Computed values

Ti2CdSe4 (C2/m, No. 12) was studied in r2SCAN meta-GGA (remark: the magnetic order is undecided), where its site magnetic moment (max.) equals 0.81 μ_B, its μ_0M_s equals 0.15 T, its magnitude of the spin polarization at the Fermi level equals 99 % and its energy of the lowest non-ferromagnetic order relative to the ferromagnetic state equals 2 meV per magnetic atom.
Within r²SCAN+U, VRuAlO5 (P2/c, No. 13) is found to have a site magnetic moment (max.) of 0.94 μ_B, a μ_0M_s of 0.00 T and an energy of the lowest non-ferromagnetic order relative to the ferromagnetic state of -30 meV per magnetic atom.
Within r²SCAN+U+rVV10, YVI5 (P-3) (remark: the magnetic order is undecided) is found to have a site magnetic moment (max.) of 2.74 μ_B, a μ_0M_s of 0.13 T and an energy of the lowest non-ferromagnetic order relative to the ferromagnetic state of 0.0 meV per magnetic atom.
Within r2SCAN meta-GGA, ScZrMn3Co (Amm2) is found to have a site magnetic moment (max.) of 3.22 μ_B, a μ_0M_s of 0.00 T, a magnitude of the spin polarization at the Fermi level of 0.00 % and an energy of the lowest non-ferromagnetic order relative to the ferromagnetic state of -84 meV per magnetic atom.
RhRu2O6 (Pbcn) was studied in r2SCAN meta-GGA, where its site magnetic moment (max.) equals 0.94 μ_B, its μ_0M_s equals 0.00 T, its magnitude of the spin polarization at the Fermi level equals 0.00 % and its energy of the lowest non-ferromagnetic order relative to the ferromagnetic state equals -59 meV per magnetic atom.
Within r2SCAN meta-GGA, WCu2O6 (Pbcn, No. 60) is found to have a site magnetic moment (max.) of 0.98 μ_B, a μ_0M_s of 0.00 T and an energy of the lowest non-ferromagnetic order relative to the ferromagnetic state of -70 meV per magnetic atom.
NiBi2O5 (P21/c, No. 14) was studied in r²SCAN+U+rVV10 (remark: the magnetic order is undecided), where its site magnetic moment (max.) equals 1.67 μ_B, its μ_0M_s equals 0.21 T and its energy of the lowest non-ferromagnetic order relative to the ferromagnetic state equals 0.0 meV per magnetic atom.
Within r²SCAN+U, BeCu2O4 (Fd-3m, No. 227) is found to have a site magnetic moment (max.) of 1.01 μ_B, a μ_0M_s of 0.77 T and an energy of the lowest non-ferromagnetic order relative to the ferromagnetic state of 7 meV per magnetic atom.
MnTaSi2 (Immm, No. 71) was studied in r2SCAN meta-GGA, where its site magnetic moment (max.) equals 1.92 μ_B, its μ_0M_s equals 0.00 T, its magnitude of the spin polarization at the Fermi level equals 0.00 % and its energy of the lowest non-ferromagnetic order relative to the ferromagnetic state equals -18 meV per magnetic atom.
Within r2SCAN meta-GGA, Cr3V2Si (P4/nmm, No. 129) is found to have a site magnetic moment (max.) of 2.08 μ_B, a μ_0M_s of 0.59 T and a magnitude of the spin polarization at the Fermi level of 77 %.
Within r2SCAN meta-GGA, GaCuTi6 (P3m1, No. 156) is found to have a site magnetic moment (max.) of 1.12 μ_B, a μ_0M_s of 0.00 T and a magnitude of the spin polarization at the Fermi level of 0.00 %.
Within r²SCAN+rVV10, NbLa3S5 (P63/mcm, No. 193) is found to have a site magnetic moment (max.) of 1.13 μ_B, a μ_0M_s of 0.00 T, a magnitude of the spin polarization at the Fermi level of 0.00 % and an energy of the lowest non-ferromagnetic order relative to the ferromagnetic state of -24 meV per magnetic atom.
ZnCr2Ge (P213, No. 198) was studied in r2SCAN meta-GGA, where its site magnetic moment (max.) equals 3.36 μ_B, its μ_0M_s equals 0.00 T, its magnitude of the spin polarization at the Fermi level equals 7 % and its energy of the lowest non-ferromagnetic order relative to the ferromagnetic state equals -294 meV per magnetic atom.
TiFeGa (Pnma) was studied in r2SCAN meta-GGA, where its site magnetic moment (max.) equals 2.49 μ_B, its μ_0M_s equals 0.47 T, its magnitude of the spin polarization at the Fermi level equals 3 % and its energy of the lowest non-ferromagnetic order relative to the ferromagnetic state equals 21.4 meV per magnetic atom.
Sc6Ge (C2/c, No. 15) was studied in r2SCAN meta-GGA (remark: the magnetic order is undecided), where its site magnetic moment (max.) equals 0.27 μ_B, its μ_0M_s equals 0.00 T, its magnitude of the spin polarization at the Fermi level equals 0.00 % and its energy of the lowest non-ferromagnetic order relative to the ferromagnetic state equals -3 meV per magnetic atom.
AlGa6Mn6Si5 (P4mm, No. 99) was studied in r2SCAN meta-GGA (remark: the magnetic order is undecided), where its site magnetic moment (max.) equals 2.92 μ_B, its μ_0M_s equals 0.02 T, its magnitude of the spin polarization at the Fermi level equals 30 % and its energy of the lowest non-ferromagnetic order relative to the ferromagnetic state equals -108 meV per magnetic atom.
Within r2SCAN meta-GGA, Cs2RuO4 (Pnma) is found to have a site magnetic moment (max.) of 0.79 μ_B, a μ_0M_s of 0.00 T and an energy of the lowest non-ferromagnetic order relative to the ferromagnetic state of -3 meV per magnetic atom.
BiPtRhIrO6 (C2) was studied in r2SCAN meta-GGA, where its site magnetic moment (max.) equals 0.38 μ_B, its μ_0M_s equals 0.00 T and its energy of the lowest non-ferromagnetic order relative to the ferromagnetic state equals -61 meV per magnetic atom.
Li8MnCrP4O8 (P-4, No. 81) was studied in HSE06 hybrid DFT (remark: the magnetic order is undecided), where its site magnetic moment (max.) equals 4.16 μ_B and its μ_0M_s equals 0.04 T.
Ca4SiO2 (Pnma, No. 62) was studied in r2SCAN meta-GGA (remark: the magnetic order is undecided), where its site magnetic moment (max.) equals 0.07 μ_B, its μ_0M_s equals 0.06 T and its magnitude of the spin polarization at the Fermi level equals 64 %.
Ag2Zn2O5 (P1) was studied in r2SCAN meta-GGA, where its site magnetic moment (max.) equals 0.58 μ_B, its μ_0M_s equals 0.00 T and its energy of the lowest non-ferromagnetic order relative to the ferromagnetic state equals -9 meV per magnetic atom.
KCu2FeV2O9 (Cmcm) was studied in r²SCAN+U (remark: the magnetic order is undecided), where its site magnetic moment (max.) equals 3.84 μ_B, its μ_0M_s equals 0.00 T and its energy of the lowest non-ferromagnetic order relative to the ferromagnetic state equals -67 meV per magnetic atom.
Ni2TeS2 (P3, No. 143) was studied in r²SCAN+rVV10, where its site magnetic moment (max.) equals 0.35 μ_B, its μ_0M_s equals 0.01 T and its magnitude of the spin polarization at the Fermi level equals 21 %.
Ru2Co2YLa (Imm2, No. 44) was studied in DFT (PBEsol), where its site magnetic moment (max.) equals 0.83 μ_B, its μ_0M_s equals 0.00 T, its magnitude of the spin polarization at the Fermi level equals 0.00 % and its energy of the lowest non-ferromagnetic order relative to the ferromagnetic state equals -16 meV per magnetic atom.
Mn2MgCSb (P4/mmm, No. 123) was studied in r2SCAN meta-GGA, where its site magnetic moment (max.) equals 3.41 μ_B, its μ_0M_s equals 0.00 T, its magnitude of the spin polarization at the Fermi level equals 0.00 % and its energy of the lowest non-ferromagnetic order relative to the ferromagnetic state equals -173 meV per magnetic atom.
Within r²SCAN+U, NiAs-type manganese monoxide (P63/mmc, No. 194) is found to have a site magnetic moment (max.) of 4.23 μ_B, a μ_0M_s of 0.00 T and an energy of the lowest non-ferromagnetic order relative to the ferromagnetic state of -129.5 meV per magnetic atom. In the lab, MnO (phase not stated) shows an ordered moment of 4.58 μB (for Mn, type-II antiferromagnetic phase).
Within r²SCAN+U, Cu2HfF8 (I422) is found to have a site magnetic moment (max.) of 0.80 μ_B, a μ_0M_s of 0.00 T and an energy of the lowest non-ferromagnetic order relative to the ferromagnetic state of -1 meV per magnetic atom.
VCu4O4 (Pban, No. 50) was studied in r²SCAN+U, where its site magnetic moment (max.) equals 0.89 μ_B, its μ_0M_s equals 0.00 T and its energy of the lowest non-ferromagnetic order relative to the ferromagnetic state equals -7 meV per magnetic atom.
Within r²SCAN+U, Cu5MnGa6O13 (P-6m2) is found to have a site magnetic moment (max.) of 2.80 μ_B, a μ_0M_s of 0.00 T, a magnitude of the spin polarization at the Fermi level of 0.00 % and an energy of the lowest non-ferromagnetic order relative to the ferromagnetic state of -205 meV per magnetic atom.
VGaO3 (P-1, No. 2) was studied in r²SCAN+U, where its site magnetic moment (max.) equals 1.50 μ_B, its μ_0M_s equals 0.00 T and its energy of the lowest non-ferromagnetic order relative to the ferromagnetic state equals -12.5 meV per magnetic atom.
K2VO(SeO4)2 (Cc) was studied in r2SCAN meta-GGA (remark: the magnetic order is undecided), where its site magnetic moment (max.) equals 0.72 μ_B, its μ_0M_s equals 0.06 T and its energy of the lowest non-ferromagnetic order relative to the ferromagnetic state equals 0.0 meV per magnetic atom.
Within r²SCAN+U, FeO3 (I222) is found to have a site magnetic moment (max.) of 3.82 μ_B, a μ_0M_s of 0.00 T and an energy of the lowest non-ferromagnetic order relative to the ferromagnetic state of -302 meV per magnetic atom.